Computed values

We ran DFT-HSE06 on monoclinic Si3TeO8 [C2] and found that its computed minimum direct energy gap is 5.39 eV.
We ran DFT-HSE06 on hexagonal AgLuF4 [P-6] and found that its computed minimum direct energy gap is 4.52 eV, its density is 7.81 g/cm3 and its decomposition energy ΔEd (compound minus competing phases) is 17 meV per atom.
We ran DFT-HSE06 on cubic ReTlK2O6 [Fm-3m] and found that its computed minimum direct energy gap is 2.87 eV.
We ran DFT-HSE06 on orthorhombic AuCuSr2As2 [Pmma] and found that its computed minimum direct energy gap is 0.18 eV.